Simulation summary

Calculations on NbW2Mo4 (100) in I4mm (thickness t = 7.9 Å) with HISS yield a calculated band-gap energy of 0.00 eV.
Calculations on vanadium at the Fe position in L12 Fe3Ga (site fraction 1/24) with GAM (remark: doubtful: it includes the strain energy of another functional's geometry) yield a ΔE_sub of 0.58 eV.
With HISS, we obtain for MoRhP (010) in Pnma (thickness t = 7.8 Å) a calculated band-gap energy of 0.00 eV.
With mBEEF, we obtain for hexagonal vanadium diboride (10-11) (thickness t = 15.6 Å) a density of electronic states g(E) within roughly 0.2 eV on either side of the Fermi level of 0.362 states/eV per atom.
With MS0, we obtain for Ga at the Zn position (site 2 of 2) in MgCdZnSe3 in P3m1 (site fraction 1/6) (remark: doubtful: the moment doesn't fit the electron count, so bands are partly filled on this k-mesh) a total magnetic moment per cell of 0.778 μ_B and a largest single-site spin moment (m_max) of 0.210 μ_B.
With GW (G₀W₀@r²SCAN), we obtain for δ′-strontium metasilicate in P21/c a calculated maximum gap around the Fermi energy of 7.262 eV and a calculated energy gap between occupied and unoccupied states of 7.262 eV.
Calculations on Cu3Ga8Ge4 in C2 with PET-OMat-S (machine-learned potential) yield a shear modulus (VRH average) of 19.59 GPa, a Hill-averaged Young's modulus of 53.04 GPa, a frequency of the highest optical mode at Γ in the computed cell of 204.3 cm^-1, a mixing energy relative to CuGe4 and CuGa4 in the P3121 structure of -19.07 meV per atom, a Poisson's ratio from the Hill-averaged bulk and shear moduli of 0.354 and a polycrystalline longitudinal sound velocity of 3.652 km/s.
With HSE, we obtain for a neutral P monovacancy (site 1 of 3) in La2Ir3NiP4 in P-4m2 (40 atoms/cell) a density of electronic states g(E) within roughly 0.4 eV on either side of the Fermi level of 0.389 states/eV per atom.
With GGA-PBEsol, we obtain for a neutral Pd-on-Ag antisite in La2Pd3AgP4 in P-4m2 (40-atom supercell, elemental reference states) a formation energy E_f of -1.11 eV.
With LAK, we obtain for Sr2SnP2 in Cmc21 (remark: doubtful: it includes the strain energy of another functional's geometry) a formation energy from the elements of -0.89 eV atom⁻¹.
With HSEsol, we obtain for In2BSb3 (100) in I-4m2 (thickness t = 4.2 Å) an ionisation energy of 4.59 eV.
Calculations on ScTiCo2 (110) in Fm-3m (thickness t = 8.5 Å) with r²SCAN (remark: doubtful) yield a density of electronic states g(E) within roughly 0.2 eV on either side of the Fermi level of 0.664 states/eV per atom, a degree of spin polarisation around E_F of -14.19 % and a largest single-site spin moment (m_max) of 1.060 μ_B.
Calculations on CsAc2F7 (100) in Cmmm (thickness t = 15.5 Å) with PET-MAD-S 1.6 (machine-learned potential) yield a specific surface energy of 0.40 J/m2.
Calculations on a neutral Fe monovacancy (next to 3 Fe, 1 Mn and 8 Ni) in MnFe3Ni4 in P2/m (32 atoms/cell) with BEEF-vdW yield a density of electronic states g(E) within roughly 0.4 eV on either side of the Fermi level of 0.993 states/eV per atom, a degree of spin polarisation around E_F of -13.29 %, a total magnetic moment per cell of 47.21 μ_B and a largest single-site spin moment (m_max) of 3.183 μ_B.
With WC, we obtain for CaSn2Te3 (10-10) in P-3m1 (thickness t = 15.4 Å) an ionisation energy of 4.81 eV.
With r²SCAN+SOC, we obtain for Ti5ZnSb2 (101) in I4/mcm (thickness t = 4.6 Å) (remark: doubtful: it includes the strain energy of another functional's geometry) a specific surface energy of 1.51 J/m2.
Calculations on a (100) slab of Mg3Si2 (≈8-Å-thick layer) with GGA-PBEsol yield a calculated band-gap energy of 0.00 eV.
Calculations on Hf2ZrRh in P4/mmm with BEEF-vdW yield a density of electronic states g(E) within roughly 0.4 eV on either side of the Fermi level of 1.005 states/eV per atom.
With GGA-PBEsol, we obtain for Re at the Ge position in cristobalite-like germanium diselenide in I-42d (site fraction 1/10) a total magnetic moment per cell of 1 μ_B and a largest single-site spin moment (m_max) of 0.471 μ_B.
With EAM (force field), we obtain for Ta2PdAl3 in P63/mmc (remark: doubtful: it relaxed to a cell whose proportions differ from the given one's by over 8%) a shear modulus (VRH average) of 28.09 GPa, a Hill-averaged Young's modulus of 78.78 GPa, an elastic stiffness constant C11 of 176.9 GPa, an elastic stiffness constant C12 of 113.7 GPa, an elastic stiffness constant C13 of 108.3 GPa and an elastic stiffness constant C33 of 193.7 GPa.
With r²SCAN, we obtain for Mg2HfPt3 in P-3m1 a density of electronic states g(E) within roughly 0.4 eV on either side of the Fermi level of 0.430 states/eV per atom.
With mBEEF, we obtain for Ir2CoAl in P3m1 a magnetic moment of 0.50 μ_B/atom.
Calculations on a neutral Sb-on-Sc antisite (5-fold site) in Sc3ZrSb2 in P-4m2 (24 atoms/cell) with r²SCAN yield a density of electronic states g(E) within roughly 0.4 eV on either side of the Fermi level of 0.796 states/eV per atom.
Calculations on SrNi2Al9 in P6/mmm with GGA-PBEsol yield a density of electronic states g(E) within roughly 0.4 eV on either side of the Fermi level of 0.324 states/eV per atom.
With r²SCAN+rVV10, we obtain for Cl substituting for O in NiC4N2H8O4 in C2/m (1 in 8) a lattice constant a of 7.491 angstrom, a unit cell dimension b of 8.530 angstrom, a unit-cell parameter c of 5.476 angstrom, an average distance from the dopant site to its nearest neighbor of 1.792 angstrom and a ΔV_atom/V_atom of 6.096 %.
With GGA-PBEsol, we obtain for BaCuAsS4 in I-4 an elastic stiffness constant C13 of 25.57 GPa, an elastic stiffness constant C33 of 32.46 GPa, an elastic stiffness constant C44 of 12.67 GPa and a Poisson's ratio from the Hill-averaged bulk and shear moduli of 0.320.
Calculations on YAl3N4 in Pm-3m with r²SCAN (remark: doubtful: the cell and its end members may not have kept one structure) yield a mixing energy relative to YN and AlN in the Fm-3m structure of 514.4 meV per atom.
With DFT-LDA, we obtain for YBO2Se in Cmc21 (remark: doubtful: it includes the strain energy of another functional's geometry) a formation energy from the elements of -2.69 eV atom⁻¹.
With r²SCAN, we obtain for a 2D sheet of VOF3 (vanadium oxytrifluoride) in P21/c (2 ML) an electron affinity (EA) of 6.42 eV.
Calculations on a neutral Ga monovacancy in PbGaBO4 in Pnma (28 atoms/cell) with N12-SX yield a calculated maximum gap around the Fermi energy of 2.569 eV, a calculated energy gap between occupied and unoccupied states of 0.000 eV, a total magnetic moment per cell of 3 μ_B and a largest single-site spin moment (m_max) of 0.667 μ_B.
With rVV10, we obtain for Br substituting for S (site 7 of 8) in HfNbSn2S8 in P3m1 (1 in 24) (remark: doubtful: the cells may differ in a second way, such as a distortion that only some of them made, so their differences needn't come from the stated change) a density of electronic states g(E) within roughly 0.4 eV on either side of the Fermi level of 0.318 states/eV per atom.
Calculations on Te at the Cl position in Sr3SiCl2 in C2/m (site fraction 1/10) with WC (remark: doubtful: it includes the strain energy of another functional's geometry) yield a ΔE_sub of 0.93 eV.